{"formula": "zinc-blende Ge0.5Si0.5", "case": "Be substituting for Ge, ordered model, charge -2, no free-carrier scattering, 1e20 defects/cm³", "xc": "r²SCAN + T-matrix and Boltzmann transport", "remark": "this method missed its lab check on dopants that give free carriers; the real, disordered material conducts heat much less well", "lattice thermal conductivity at 300 K (free paths limited by boundaries to 20 nm) [W/(m K)]": 8.53, "lattice thermal conductivity at 300 K (free paths limited by boundaries to 100 nm) [W/(m K)]": 20.0, "lattice thermal conductivity at 300 K (free paths limited by boundaries to 1000 nm) [W/(m K)]": 44.0}
{"formula": "indium gallium zinc oxide", "sg": "R3m, rhombohedral", "case": "Co substituting for Ga, ordered model, neutral, 2 unpaired electrons, 1e20 defects/cm³, averaged over directions", "xc": "r²SCAN + T-matrix and Boltzmann transport", "remark": "this method missed its lab check; leaves out scattering by the defect's spin or reorientation; the real, disordered material conducts heat much less well", "lattice thermal conductivity at 300 K (with only the defect's mass change) [W/(m K)]": 24.7, "lattice thermal conductivity at 300 K (with only the defect's force-constant change) [W/(m K)]": 24.2}
{"formula": "gallium nitride", "case": "As substituting for N, neutral, 1e20 defects/cm³, averaged over directions", "xc": "PBEsol (partly with r²SCAN force constants) + T-matrix and Boltzmann transport", "remark": "the same calculation in r2SCAN missed its lab check", "lattice thermal conductivity at 300 K (with only the defect's mass change) [W/(m K)]": 161, "lattice thermal conductivity at 300 K (with only the defect's force-constant change) [W/(m K)]": 143}
{"formula": "3C-SiC", "sg": "F-43m", "case": "F on C's site, charge +3, no free-carrier scattering", "xc": "HSE06 (partly with r²SCAN force constants) + T-matrix and Boltzmann transport", "remark": "the same calculation in r2SCAN missed its lab check on dopants that give free carriers; the defect's scattering is probably a little low; rough, as a distortion around the defect is nearly unstable", "lattice thermal conductivity at 300 K (1e17 defects/cm³) [W/(m K)]": 538, "lattice thermal conductivity at 300 K (1e18 defects/cm³) [W/(m K)]": 518, "lattice thermal conductivity at 300 K (1e19 defects/cm³) [W/(m K)]": 429, "lattice thermal conductivity at 300 K (1e20 defects/cm³) [W/(m K)]": 226}
{"formula": "β-silicon nitride", "sg": "P6_3/m, hexagonal", "case": "Sc substituting for Si, charge -1, no free-carrier scattering, 1e20 defects/cm³, averaged over directions", "xc": "HSE06 (partly with r²SCAN force constants) + T-matrix and Boltzmann transport", "remark": "the same calculation in r2SCAN missed its lab check on dopants that give free carriers; the defect's scattering is probably a little low; this method makes the pure crystal's conductivity far too high", "lattice thermal conductivity at 300 K (free paths limited by boundaries to 20 nm) [W/(m K)]": 17.1, "lattice thermal conductivity at 300 K (free paths limited by boundaries to 100 nm) [W/(m K)]": 30.9, "lattice thermal conductivity at 300 K (free paths limited by boundaries to 1000 nm) [W/(m K)]": 50.7}
{"formula": "indium phosphide", "case": "Bi substituting for In, neutral, 1e20 defects/cm³", "xc": "HSE06 (partly with r²SCAN force constants) + T-matrix and Boltzmann transport", "remark": "the same calculation in r2SCAN missed its lab check; from a small supercell, whose images affect the defect strongly", "lattice thermal conductivity at 300 K (free paths limited by boundaries to 20 nm) [W/(m K)]": 3.66, "lattice thermal conductivity at 300 K (free paths limited by boundaries to 100 nm) [W/(m K)]": 7.51, "lattice thermal conductivity at 300 K (free paths limited by boundaries to 1000 nm) [W/(m K)]": 13.1}
{"formula": "MgO", "sg": "Fm-3m", "case": "V on Mg's site, neutral, 3 unpaired electrons, 1e20 defects/cm³", "xc": "PBEsol (partly with r²SCAN force constants) + T-matrix and Boltzmann transport", "remark": "the same calculation in r2SCAN missed its lab check; leaves out scattering by the defect's spin or reorientation", "lattice thermal conductivity at 300 K (free paths limited by boundaries to 20 nm) [W/(m K)]": 18.7, "lattice thermal conductivity at 300 K (free paths limited by boundaries to 100 nm) [W/(m K)]": 30.1, "lattice thermal conductivity at 300 K (free paths limited by boundaries to 1000 nm) [W/(m K)]": 40.3}
{"formula": "zinc-blende GaP", "sg": "F-43m", "case": "W on Ga's site, charge +1, 2 unpaired electrons, no free-carrier scattering, 1e20 defects/cm³", "xc": "HSE06 (partly with r²SCAN force constants) + T-matrix and Boltzmann transport", "remark": "the same calculation in r2SCAN missed its lab check on dopants that give free carriers; the defect's scattering is probably a little low; leaves out scattering by the defect's spin or reorientation; from a small supercell, whose images affect the defect strongly", "lattice thermal conductivity at 300 K (with only the defect's force-constant change) [W/(m K)]": 73.7}
{"formula": "diamond (carbon)", "case": "O substitutional, charge -2, no free-carrier scattering, 1e20 defects/cm³", "xc": "r²SCAN + T-matrix and Boltzmann transport", "remark": "this method missed its lab check on dopants that give free carriers", "lattice thermal conductivity at 300 K (free paths limited by boundaries to 20 nm) [W/(m K)]": 60.8, "lattice thermal conductivity at 300 K (free paths limited by boundaries to 100 nm) [W/(m K)]": 156, "lattice thermal conductivity at 300 K (free paths limited by boundaries to 1000 nm) [W/(m K)]": 306}
{"formula": "bixbyite indium oxide", "case": "H substituting for O, charge +1, no free-carrier scattering, 1e20 defects/cm³", "xc": "r²SCAN + T-matrix and Boltzmann transport", "remark": "this method missed its lab check on dopants that give free carriers; the defect's scattering is probably a little low; rough, as an atom is too loosely held to be harmonic", "lattice thermal conductivity at 300 K (free paths limited by boundaries to 20 nm) [W/(m K)]": 3.36, "lattice thermal conductivity at 300 K (free paths limited by boundaries to 100 nm) [W/(m K)]": 5.09, "lattice thermal conductivity at 300 K (free paths limited by boundaries to 1000 nm) [W/(m K)]": 7.98}
{"formula": "beta-gallium oxide", "sg": "C2/m, monoclinic", "case": "S substituting for O, threefold (two octahedral Ga neighbors) O site, neutral, 1e20 defects/cm³, averaged over directions", "xc": "PBEsol (partly with r²SCAN force constants) + T-matrix and Boltzmann transport", "remark": "the same calculation in r2SCAN missed its lab check", "lattice thermal conductivity at 300 K (free paths limited by boundaries to 20 nm) [W/(m K)]": 5.41, "lattice thermal conductivity at 300 K (free paths limited by boundaries to 100 nm) [W/(m K)]": 8.71, "lattice thermal conductivity at 300 K (free paths limited by boundaries to 1000 nm) [W/(m K)]": 13.1}
{"formula": "BN", "sg": "F-43m", "case": "Ru on B's site, charge +1, no free-carrier scattering, 1e20 defects/cm³", "xc": "r²SCAN + T-matrix and Boltzmann transport", "remark": "this method missed its lab check on dopants that give free carriers; the defect's scattering is probably a little low", "lattice thermal conductivity at 300 K (with only the defect's force-constant change) [W/(m K)]": 438}